Simulation summary

| Crystal | Symmetry | System | measured | Functional | Remark | Result |
|---|---|---|---|---|---|---|
| CaO8Re2 | #164 | - | - | r2SCAN+rVV10 | - | magnetization M 0.00 Bohr magnetons per atom |
| Mn2Pd5Al | Pbam | - | - | r²SCAN | - | crystal density 9.47 g/cc; decomposition energy ΔE_d (compound minus competing phases) -14 meV/atom; cohesive energy of the solid 4.45 eV/atom; electronic DOS g(E_F) 0.23 per eV per atom |
| MAX-phase CGaTa2(0001) surface | - | - | - | r²SCAN | - | non-dissociative H2O adsorption energy with the r2SCAN functional -0.77 eV |
| MgGeP2 | Pna21 | - | MgGeP2 (sphalerite, F-43m): density = 2.92 g/cm³ (298 K, X-ray) | r²SCAN | - | crystal density 2.98 g/cc; cohesive energy of the solid 3.49 eV/atom |
| As8P6Pt4Rh3 | #14 | - | - | r²SCAN | - | magnetization M 0.00 Bohr magnetons per atom |
| AgO4Re | #88 | - | bulk modulus = 31 GPa | r2SCAN+rVV10 | - | B_0 56 GPa |
| Cs27Ga11Te10 | P3 | - | - | HSE06 | - | calculated minimum direct energy gap 0.36 eV; calculated energy gap including spin-orbit interaction 0.36 eV |
| CsHf12B16Bi7 | P3m1 | - | - | r2SCAN+rVV10 | - | shear modulus μ 36 GPa; modulus of elasticity 89 GPa |
| pyrochlore O7Os2Pb2 | - | - | - | r²SCAN | - | maximum magnetic moment on an individual atom 0.92 Bohr magnetons; net magnetization 0.00 T; energy change from FM to the most stable non-FM ordering -100 meV per magnetic atom |
| CuKNd2S4 | #63 | - | - | HSE06 | 4f levels left out | calculated minimum direct energy gap 1.90 eV |
| ReOs3Ir3 | R3m | - | - | r²SCAN | - | atomic volume 14.2 A^3/atom |
| Ni4SnGe | P21/m | - | - | r²SCAN | - | ΔH_f -0.17 eV/atom |
| Hg2MgSSe2(310) surface | #36 | - | - | r2SCAN+rVV10 | - | surface energy per unit area 0.37 J m⁻² |
| GaO3Sc(102) surface | #62 | against: SiC | - | band alignment (HSE06, as a correction to r2SCAN) | about 0.6 eV more on a face of like energy | electron barrier height Φ_e from cubic SiC calculated with HSE06 2.04 eV |
| O2Ti | #12 | - | O2Ti (tetragonal): density = 4.25 g/cm³ (theoretical (fully dense)) | r2SCAN+U | - | crystal density 3.64 g/cc; decomposition energy ΔE_d (compound minus competing phases) 44 meV/atom |
| TiNi12Si3 | Im-3m | - | - | r²SCAN | - | calculated VBM–CBM gap 0.00 eV |
| Te5TlZr4 | #187 | - | - | r2SCAN+rVV10 | - | calculated VBM–CBM gap 0.00 eV |
| CScTi | #216 | - | - | PBEsol | - | ΔH_f -0.56 eV/atom |
| GaHo4S9Sb | #41 | - | density = 5.874 g/cm³ (orthorhombic, calculated from X-ray cell) | HSE06 | - | crystal density 5.83 g/cc; decomposition energy ΔE_d (compound minus competing phases) 2 meV/atom |
| Ca2HfO4 | #61 | - | - | r2SCAN+U, scaled to measurement | - | Mn²⁺ emission energy (r2SCAN+U) 2.05 eV |
| Ga4NiTb | #63 | - | - | r²SCAN | - | ΔH_f -0.58 eV/atom |
| Hf3In2B4 | C2/m | - | - | r²SCAN | - | atomic volume 14.0 A^3/atom |
| GeHoNaSnTe4 | #10 | - | - | r2SCAN+rVV10 | 4f moments left out | magnetization M 0.00 Bohr magnetons per atom |
| LuPbRh2(211) surface | #225 | - | - | PBEsol | - | surface energy per unit area 1.37 J m⁻² |